With transition-state theory on optB88-vdW//r2SCAN+rVV10 (no better than guessing on published processes), we obtain for the initial uptake of bis(ethylcyclopentadienyl)ruthenium after the inhibitor aniline (100 Pa; a full layer wherever it stays) on pristine Ru(0001) against hydroxylated m-ZrO2(-111) carrying 4.5 μ-OH per nm² (precursor at 10 Pa) (remark: r2SCAN+rVV10 missed its lab check on sticking probabilities; first steps on ideal surfaces, not a film's selectivity; this approach missed its lab check on selectivity; uptake on Ru(0001) may be too high) a log10 of the uptake selectivity for Ru(0001) over ZrO2 (ratio of rates) at 150 °C of 13.5.